Computed values

| crystal | symmetry | case | theory | remark | result |
|---|---|---|---|---|---|
| tetragonal SrAg3Ga | I4mm, #107 | - | PBEsol | - | density of states within about 0.2 eV of the Fermi level 0.469 states/eV per atom |
| rhombohedral BaSrOsRhO6 | R3, #146 | - | WC | doubtful: it includes the strain energy of another functional's geometry | formation energy -1.76 eV/atom |
| SrCu3O4 | Cmmm | neutral Cu interstitial, 32-atom cell | PBE0-1/3 | doubtful: the moment doesn't fit the electron count, so bands are partly filled on this k-mesh | calculated widest gap near the Fermi level 2.860 eV; calculated gap between filled and empty levels 0.000 eV; net spin moment of the cell 4.5 μB; largest spin moment on one atom 0.698 μB |
| tetragonal YRe4Si2 (001) | P4_2/mnm, #136 | 6.2 Å slab | PET-MAD-S 1.6 (machine-learned potential) | - | surface energy 3.05 J/m2 |
| Zr5C4N | Immm | - | r2SCAN | - | volume 12.9 Å³/atom |
| trigonal K3Ta2PbO9 | P-3m1, #164 | neutral Ta self-interstitial (Ta_i), 30-atom cell, chemical potentials of the pure elements | r²SCAN+rVV10 | - | formation energy -4.69 eV |
| tetragonal AgHg2AlS4 | I-42m, #121 | substitutional In impurity at the Hg site (InHg), substituted fraction x = 1/8 | PBEsol | - | substitution energy -0.19 eV |
| trigonal Ge2SSe | P3m1, #156 | substitutional As impurity at the Se site (AsSe), substituted fraction x = 1/9 | LDA | - | density of states within about 0.4 eV of the Fermi level 0.104 states/eV per atom |